Simulation summary

1. gas-phase dissociative ionization e⁻ + Si(CH2tBu)(OMe)3 → Si(OMe)3 + CH2tBu⁺ (rearranged) + 2 e⁻: ωB97M-V//ωB97X-D3(BJ) (remark: not checked against measurements) thermochemical threshold Eth(0 K) 10.50 eV
2. amorphous Al2O3 with 7.2 OH per nm², surface Al atom (bonded to 5 O, and to O of the adsorbate; 2.0 Å below the adsorbate-free surface's top heavy atom) beside intact adsorbed MeOH, coverage 0.90 per nm²: r²SCAN ΔSCF on r²SCAN+rVV10 geometries (remark: one small patch, and a learned potential made the glass; the surface is metastable, as it has a lower form; its calibration, in a metal, may not carry over) Al 2p3/2 BE (vs. E_vac of the adsorbate-free surface, one-point calibration to experiment) 79.96 eV
3. hydroxylated monoclinic HfO2 (-111) facet with 2.3 terminal OH and 2.3 μ-OH groups per nm², O atom (in C4H10O3P; bonded to H and P; donating an H bond to O) of reacted BuPO3H2 (split into C4H10O3P (on Hf) and H (on O)), θ = 0.76 nm⁻²: r²SCAN ΔSCF on r²SCAN+rVV10 geometries (remark: its lab check passed, but had no case like this; other products may be lower) O 1s BE (vs. E_vac of the adsorbate-free surface, one-point calibration to experiment) 537.81 eV, binding energy offset of the oxygen 1s photoemission peak from the substrate's own peak 2.60 eV, initial-state contribution to the O 1s core-level shift relative to the substrate peak 1.00 eV, final-state (screening) contribution to the O 1s binding energy shift from the substrate line 1.60 eV
4. Ti(OMe)4 adsorbed on bare Mo(110), associative (non-dissociative) adsorption at 0.89 nm⁻²: r²SCAN+rVV10 min. d(Ti–Mo), adsorbate Ti to surface Mo 2.64 Å, min. d(O–Mo), adsorbate O to surface Mo 2.14 Å, largest adsorption-induced change in Ti-O bond length 0.193 Å, largest adsorption-induced change in C-O bond length 0.016 Å
5. a single W adatom on W(110) with Ga in a quarter of its top layer: transition-state theory on RPBE with r²SCAN+rVV10's prefactor (remark: not checked against measurements; the added element's arrangement is assumed; the prefactor is assumed, and may be tenfold off) exchange rate per path with a surface atom at 25 °C 1.8e-16 s⁻¹, exchange rate per path with a surface atom at 100 °C 7.6e-11 s⁻¹, exchange rate per path with a surface atom at 250 °C 0.00019 s⁻¹, exchange rate per path with a surface atom at 400 °C 0.69 s⁻¹
6. the first transition state in the aqueous cleavage of the Si-O bond of Si(OH)3-OSiH3 (a cluster model of SiO2) by acid hydrolysis with H3O⁺, 2 further explicit waters, etchant at 1 mol/L, associative path; at this point: Si-O forms and H transfer: B3LYP-D4/C-PCM Si–O distance to the leaving group 1.754 Å, imaginary frequency (absolute value) 188 cm-1, length of the partially formed Si-O bond 2.283 Å, entering group–reaction centre–leaving group angle 177 degrees
7. tmm adsorbed on Cu(111), tmm: trimethylenemethane: rev-vdW-DF2 minimum bond length from adsorbed-species carbon to surface copper 2.05 Å, maximum C–C bond distance in the adsorbate 1.45 Å
8. clean (0001) surface of ruthenium, tris(dimethylamino)silane adsorbed on a full inhibitor layer of (dimethylamino)trimethylsilane (bound by SiMe3(NMe2) → SiC5H14N* + ½ H2; 1.9 per nm²), less one molecule per cell,, supercell area of 1.57 nm²: rev-vdW-DF2//r²SCAN+rVV10 (remark: not checked against measurements) non-dissociative adsorption energy (negative if bound) -1.29 eV